DFT results

Crystal  Symmetry  Method  Remark  Energy relative to the composition-weighted average of CdSnAs2 and CdGeAs2 in their I-42d forms [meV/atom]
Cd2SnGeAs4  C2  PET-MAD-S 1.6 (machine-learned potential)  -  3.751
Cd4Sn3GeAs8  C2, monoclinic  optB86b-vdW  doubtful: it includes the strain energy of another functional's geometry  3.726
Cd4SnGe3As8  C2, monoclinic  PBEsol  -  4.472